Pt₂Fe₅Mn (space group No. 139)
functional: PET-OMat-S (machine-learned potential)
GH: 51.10 GPa
Hill Young's modulus EH: 133.8 GPa
elastic tensor component C11: 225.2 GPa
elastic tensor component C12: 31.92 GPa
elastic tensor component C13: 102.8 GPa
elastic tensor component C33: 133.6 GPa

Ga₂O₃ (space group No. 61)
functional: PBEsol
lowest optical phonon frequency at Γ (imaginary shown as negative): 86.88 1/cm
one-third of the trace of the high-frequency dielectric tensor: 4.570
polarization-averaged long-wavelength refractive index: 2.138
experimental value: Ga2O3 (C2/m): electronic permittivity 3.61, refractive index 1.93

MoNb₂TaS₈ (space group No. 25), -0.5% uniaxial deformation along [100]
functional: GFN1-xTB (tight binding)
remark: doubtful: this method may have relaxed the cell to another structure than the given one
D(E) averaged from about 0.4 eV below to about 0.4 eV above EF: 0.704 states/eV per atom
uniaxial stress (+ tensile, − compressive): -0.590 GPa

InMn₄BaO₇ (space group No. 216)
functional: PBEsol
E_form: -1.6 eV atom⁻¹

Sc₃Ga₂InN₆ (space group No. 38), (001) biaxial strain, ε = -2%
functional: r2SCAN
cell volume per atom: 13 Å³/atom

SnHgAs₂ (space group No. 31)
functional: r2SCAN
remark: doubtful: it includes the strain energy of another functional's geometry
ΔE vs. I4̄2d order: 39.32 meV/atom

Pb2Cd2S3Te (space group R3m)
functional: r2SCAN
cell volume per atom: 32 Å³/atom

CdAg₂SiS₂Se₂ (space group No. 5)
functional: PBEsol+D3(BJ)
conduction-band effective mass: 0.12 m_e